First-principles data

When GaBF4 (Pnma, orthorhombic) is calculated with r2SCAN meta-GGA, the strongest infrared line is 997 cm-1, the strongest infrared line's intensity is 867 km/mol, the total infrared intensity is 2650 km/mol and the highest polar longitudinal frequency is 1153 cm-1.
When MgZn2O3 (Imm2, orthorhombic) is calculated with r2SCAN meta-GGA, the strongest infrared line is 445 cm-1, the strongest infrared line's intensity is 786 km/mol, the total infrared intensity is 2976 km/mol and the highest polar longitudinal frequency is 638 cm-1.
When Mg2C (Fm-3m, cubic) is calculated with r2SCAN meta-GGA, the strongest infrared line is 415 cm-1, the strongest infrared line's intensity is 3009 km/mol, the total infrared intensity is 3009 km/mol and the highest polar longitudinal frequency is 580 cm-1.
When Sr6SnO8 (Fm-3m, cubic) is calculated with r2SCAN meta-GGA, the strongest infrared line is 277 cm-1, the strongest infrared line's intensity is 4143 km/mol, the total infrared intensity is 8988 km/mol and the highest polar longitudinal frequency is 509 cm-1.
We ran r2SCAN and HSE06 on AgRuF6 (R-3, rhombohedral) and found that its strongest infrared line is 606 cm-1, its strongest infrared line's intensity is 1442 km/mol, its total infrared intensity is 2443 km/mol and its highest polar longitudinal frequency is 696 cm-1.
When Bi3W2SbO12 (P1, triclinic) is calculated with r2SCAN meta-GGA, the strongest infrared line is 698 cm-1, the strongest infrared line's intensity is 3168 km/mol, the total infrared intensity is 25820 km/mol and the highest polar longitudinal frequency is 992 cm-1.
We ran r2SCAN meta-GGA on Ge7Si25 (P1, triclinic) and found that its strongest infrared line is 181 cm-1, its strongest infrared line's intensity is 1.13 km/mol, its total infrared intensity is 14.8 km/mol and its highest polar longitudinal frequency is 506 cm-1.
We ran r2SCAN meta-GGA on K3BeF5 (I4/mcm, tetragonal) and found that its strongest infrared line is 807 cm-1, its strongest infrared line's intensity is 872 km/mol, its total infrared intensity is 2140 km/mol and its highest polar longitudinal frequency is 894 cm-1.
We ran r2SCAN meta-GGA on BaSr(CO3)2 (C2/c, monoclinic) and found that its strongest infrared line is 1399 cm-1, its strongest infrared line's intensity is 2856 km/mol, its total infrared intensity is 6793 km/mol and its highest polar longitudinal frequency is 1548 cm-1.
When half-Heusler VCoSn is calculated with r2SCAN meta-GGA, the strongest infrared line is 266 cm-1, the strongest infrared line's intensity is 2619 km/mol, the total infrared intensity is 3172 km/mol and the highest polar longitudinal frequency is 330 cm-1.
When Cu2MgSiTe4 (I-42m) is calculated with r2SCAN+rVV10 and r2SCAN, the strongest infrared line is 244 cm-1, the strongest infrared line's intensity is 563 km/mol, the total infrared intensity is 1321 km/mol and the highest polar longitudinal frequency is 370 cm-1.
We ran r2SCAN+U and HSE06 on Fe3(BO3)2 (Pnnm, orthorhombic) and found that its strongest infrared line is 1261 cm-1, its strongest infrared line's intensity is 2749 km/mol, its total infrared intensity is 8353 km/mol and its highest polar longitudinal frequency is 1402 cm-1.
When BaZr3O4F6 (Fm-3m, cubic) is calculated with r2SCAN meta-GGA, the strongest infrared line is 362 cm-1, the strongest infrared line's intensity is 4793 km/mol, the total infrared intensity is 8877 km/mol and the highest polar longitudinal frequency is 659 cm-1.
We ran r2SCAN+rVV10 and r2SCAN on Ag2In2SiSe6 (Cc, monoclinic) and found that its strongest infrared line is 435 cm-1, its strongest infrared line's intensity is 357 km/mol, its total infrared intensity is 2041 km/mol and its highest polar longitudinal frequency is 463 cm-1.
When Sr2Ir3O8 (C2/m, monoclinic) is calculated with PBEsol+U, the strongest infrared line is 524 cm-1, the strongest infrared line's intensity is 2181 km/mol, the total infrared intensity is 7212 km/mol and the highest polar longitudinal frequency is 615 cm-1.
When Al3BC3 (P6_3/mmc, hexagonal) is calculated with r2SCAN meta-GGA, the strongest infrared line is 1569 cm-1, the strongest infrared line's intensity is 3156 km/mol, the total infrared intensity is 10512 km/mol and the highest polar longitudinal frequency is 1658 cm-1.
When MnIn2HfO6 (R3, rhombohedral) is calculated with r2SCAN+U and HSE06, the strongest infrared line is 412 cm-1, the strongest infrared line's intensity is 1923 km/mol, the total infrared intensity is 7931 km/mol and the highest polar longitudinal frequency is 672 cm-1.
We ran r2SCAN+rVV10 and r2SCAN on MgCdSe2 (R3m, rhombohedral) and found that its strongest infrared line is 273 cm-1, its strongest infrared line's intensity is 375 km/mol, its total infrared intensity is 879 km/mol and its highest polar longitudinal frequency is 322 cm-1.
We ran r2SCAN meta-GGA on YScGe2O7 (C2, monoclinic) and found that its strongest infrared line is 725 cm-1, its strongest infrared line's intensity is 1647 km/mol, its total infrared intensity is 8867 km/mol and its highest polar longitudinal frequency is 945 cm-1.
When SrIn(BF4)F2 (P1) is calculated with r2SCAN+rVV10 and r2SCAN, the strongest infrared line is 1114 cm-1, the strongest infrared line's intensity is 723 km/mol, the total infrared intensity is 3222 km/mol and the highest polar longitudinal frequency is 1162 cm-1.
We ran r2SCAN+rVV10 and r2SCAN on LaBiS3 (P21/m) and found that its strongest infrared line is 127 cm-1, its strongest infrared line's intensity is 983 km/mol, its total infrared intensity is 3902 km/mol and its highest polar longitudinal frequency is 349 cm-1.
When phase III Na2SO4 is calculated with r2SCAN meta-GGA, the strongest infrared line is 1137 cm-1, the strongest infrared line's intensity is 740 km/mol, the total infrared intensity is 2866 km/mol and the highest polar longitudinal frequency is 1224 cm-1.
We ran r2SCAN+U and HSE06 on BaFe4Sb2O12 (I4/m, tetragonal) and found that its strongest infrared line is 408 cm-1, its strongest infrared line's intensity is 2124 km/mol, its total infrared intensity is 16391 km/mol and its highest polar longitudinal frequency is 762 cm-1.
We ran r2SCAN meta-GGA on YAg3Se3 (R-3, rhombohedral) and found that its strongest infrared line is 143 cm-1, its strongest infrared line's intensity is 626 km/mol, its total infrared intensity is 1554 km/mol and its highest polar longitudinal frequency is 204 cm-1.
When Na2Zn2Si2O7 (Ama2, orthorhombic) is calculated with r2SCAN meta-GGA, the strongest infrared line is 966 cm-1, the strongest infrared line's intensity is 832 km/mol, the total infrared intensity is 6886 km/mol and the highest polar longitudinal frequency is 1046 cm-1.
We ran r2SCAN meta-GGA on SrAlH5 (Pbcm) and found that its strongest infrared line is 716 cm-1, its strongest infrared line's intensity is 2394 km/mol, its total infrared intensity is 13600 km/mol and its highest polar longitudinal frequency is 1821 cm-1.
When BaYCuS3 (Cmcm, orthorhombic) is calculated with r2SCAN meta-GGA, the strongest infrared line is 197 cm-1, the strongest infrared line's intensity is 805 km/mol, the total infrared intensity is 2227 km/mol and the highest polar longitudinal frequency is 333 cm-1.
We ran r2SCAN meta-GGA on Rb2O2H2SeCl4 (Cmc21) and found that its strongest infrared line is 181 cm-1, its strongest infrared line's intensity is 672 km/mol, its total infrared intensity is 3776 km/mol and its highest polar longitudinal frequency is 3803 cm-1.
We ran r2SCAN+U and HSE06 on Ca2NbMoO6 (C2/m) and found that its strongest infrared line is 543 cm-1, its strongest infrared line's intensity is 2532 km/mol, its total infrared intensity is 13418 km/mol and its highest polar longitudinal frequency is 756 cm-1.
When PdIrF6 (R-3, rhombohedral) is calculated with r2SCAN and HSE06, the strongest infrared line is 548 cm-1, the strongest infrared line's intensity is 1153 km/mol, the total infrared intensity is 2127 km/mol and the highest polar longitudinal frequency is 640 cm-1.
When tetragonal TlInSe2 (I4/mcm, tetragonal) is calculated with r2SCAN+rVV10 and r2SCAN, the strongest infrared line is 176 cm-1, the strongest infrared line's intensity is 327 km/mol, the total infrared intensity is 799 km/mol and the highest polar longitudinal frequency is 219 cm-1.
When defect chalcopyrite CdGa2Se4 (I-4, tetragonal) is calculated with r2SCAN+rVV10 and r2SCAN, the strongest infrared line is 237 cm-1, the strongest infrared line's intensity is 482 km/mol, the total infrared intensity is 1304 km/mol and the highest polar longitudinal frequency is 274 cm-1.